Calculated properties

Compound  Space group  Case  Theory  Remark  Result
non-crystalline In–Ga–Zn oxide with [In]:[Ga]:[Zn] = 4:1:1  -  O atom (bonded to 4 In; 2.83 Å from the defect) at an O vacancy holding one H (charge +1; as H on metal; the missing O was bonded to 4 In; nearest metals In at 2.0 Å, In at 2.1 Å, In at 2.2 Å, In at 2.8 Å and In at 3.7 Å)  LAK on r2SCAN geometries  such values missed their lab check; a learned potential made the glass  ¹⁷O quadrupolar coupling constant C_Q 1.35 MHz
an isolated pair of neutral Mg and Mo atoms  -  lowest electronic state found, spin-unrestricted  scalar-relativistic Hartree-Fock  unlike r2SCAN's  number of unpaired electrons (nα − nβ) at r = 0.2 Å 4; number of unpaired electrons (nα − nβ) at r = 1.5 Å 6; number of unpaired electrons (nα − nβ) at r = 1.6 Å 6; number of unpaired electrons (nα − nβ) at r = 1.8 Å 6; number of unpaired electrons (nα − nβ) at r = 2 Å 6
hydroxylated α-Al2O3(0001), with 15.3 bridging OH per nm²  -  C atom (in C7H9Ru; bonded to 2 H and 2 C) of the adsorbed product of the step O-H* + Ru(EtCp)2 → O-Ru(EtCp)* + EtCpH, coverage 0.73 per nm²  r2SCAN ΔSCF on r2SCAN+rVV10 geometries  not checked against measurements; the product may have lower forms  core-level C 1s binding-energy shift (relative to C bonded to 2 H and 2 C in gaseous Ru(EtCp)2) -1.01 eV; initial-state part of the C 1s shift (relative to C bonded to 2 H and 2 C in gaseous Ru(EtCp)2) -0.32 eV; final-state (screening) part of the C 1s shift (relative to C bonded to 2 H and 2 C in gaseous Ru(EtCp)2) -0.69 eV
Ru  P63/mmc  Zn on Ru's site at the coherent twin boundary on (10-11)  DFT (r2SCAN)  -  Q_Bader of Zn on the tighter site of the fault plane 0.27 e; Zn nearest-neighbor distance, tighter site in the fault plane 2.556 angstrom; Bader charge of Zn far from the fault 0.32 e; dNN(Zn) far from the fault 2.669 angstrom; relaxation volume at a bulk-like site far from the fault plane 0.3 Å3
gas-phase dissociation SiCl3(NHMe) → SiCl2(NHMe) + Cl  -  -  ωB97M-V//ωB97X-D3(BJ)  not checked against measurements  dissociation energy at 0 K 4.84 eV
one Re atom on a perfect InSe monolayer without a substrate  -  -  RPBE on r2SCAN+rVV10 geometries  the same calculation in r2SCAN+rVV10 missed its lab check; may not be converged; a second code binds it more weakly  energy at the top of the pass-through barrier, relative to the atom far from the sheet 0.01 eV
oxygen vacancy in low-density amorphous InGaZnO4 (5.24 g/cm³)  -  model 8 (168 atoms/cell)  r2SCAN + transition-state theory  a learned potential made the glass; not checked against measurements  Arrhenius Ea of defect diffusivity D, charge +2, 100–400 °C 1.64 eV; log10 of the diffusion pre-exponential factor D0 in cm²/s, charge state +2, 100 to 400 °C -0.9
AlMe3 adsorbed on fluorinated anatase TiO2(101), with 5.2 terminal F and 5.2 bridging F per nm²  -  coverage 0.86 per nm², reacted: split into AlCH3 (on F) and C2H6 (unbound), 2 Al-C bonds opened and 1 C-C bond formed  r2SCAN+rVV10  not checked against measurements; electrons probably enter the slab's conduction band, so it's sensitive to the cell and method; counts from the monomer, though the vapour can be largely dimers; other products may be lower  E_ads for reactive adsorption from the gas phase (negative if exothermic) -3.85 eV
rearranged form of fluorinated β-Ga2O3(010), with terminal F and bridging F, after adsorbing 4.4 HF per nm²  -  removal of one surface atom as GaF3(g), 1.37 nm² cell  RPBE//r2SCAN+rVV10  not checked against measurements; a rebuilt layer, which a real surface needn't reach; an upper bound  minimum removal energy over the sites sampled, any ligands coming from the surface 0.94 eV
bare Si(100), with buckled dimers (p(2×2))  -  Se atom (in HSe; bonded to H, and to Si of the surface) of reacted H2Se (split into HSe (on Si) and H (on Si)), coverage 0.85 per nm²  r2SCAN+rVV10  other products may be lower  interatomic distance between bonded Se and H atoms 1.47 angstrom; selenium–silicon bond distance to the surface 2.30 angstrom; height above the topmost non-hydrogen atom of the adsorbate-free surface 1.9 angstrom
reaction AlH(Me-amd)* → Al(Me-amd)* + H* on Al/Ir-terminated IrAl(110)  -  Me-amd: N,N'-dimethylacetamidinate  harmonic transition-state theory on RPBE//rev-vdW-DF2  -  log10(k_rev/s⁻¹) at 300 °C, per site at unit coverages 11.4
alpha-quartz SiO2  -  C–C defect pair (C_O–C_O), q = +1, S = 1/2, approximately C1 symmetry  DD-PBE0 on HSE06 geometries  this charge is never the stable one  total carbon spin population 0.58 electrons; total oxygen spin population 0.13 electrons; total silicon spin population 0.29 electrons